| compound | space group | case | theory | remark | result |
|---|---|---|---|---|---|
| rhombohedral CaSn(BO₃)₂ | R3̄ | lithium replacing calcium (LiCa) | r²SCAN with HSE06 band edges | further charges may be stable | N_unpaired (q = 0) 1; N_unpaired (q = -1) 0.00 |
| Zn₀.₉₇₈Ca₀.₀₂₂Se | F4̄3m | random solid solution | r²SCAN | - | mixing energy 6.9 meV atom⁻¹; symmetric Margules parameter W 0.632 eV per shared site; D_calc 5.20 g cm⁻³; relative volume deviation from Vegard's law -0.1 % |